Calculated properties

crystal	system	theory	remark	result
antiparallel bilayer of WSi2N4 on MoSi2N4 with its upper layer shifted 1/6 of the cell's long diagonal from AbBcBbA AcCbCcA stacking	sites lettered from the bottom, anions in capitals, strained to a common lattice, AbBcBbA BaAcAaB is at 1/3	r2SCAN+rVV10	not checked against measurements	energy relative to AbBcBbA BaAcAaB stacking 52.40 meV per unit cell; vertical distance between the nearest atomic planes of adjacent layers 3.225 Å; ΔV (top vacuum − bottom vacuum) 1.3 mV
an antiparallel bilayer of MoSi2N4 midway between AbBcBbA BaAcAaB and AbBcBbA CbBaBbC stacking	sites lettered from the bottom, anions in capitals	LDA	not checked against measurements	energy relative to AbBcBbA BaAcAaB stacking 31.46 meV per unit cell; vertical distance between the nearest atomic planes of adjacent layers 3.113 Å